We ran vdW-DF-cx on tetragonal AlHf (space group P4/mmm, tetragonal) and found that its density of states within about 0.2 eV of the Fermi level is 0.712 states/eV per atom and its mean Fermi velocity is 5.231 10⁵ m/s.
When orthorhombic AgLi$_{2}$F$_{4}$ (space group Cmmm, orthorhombic) is calculated with PBE (remark: doubtful: the average over energy may be far from the value at the Fermi level itself, and can even change the other way), the density of states within about 0.2 eV of the Fermi level is 0.672 states/eV per atom.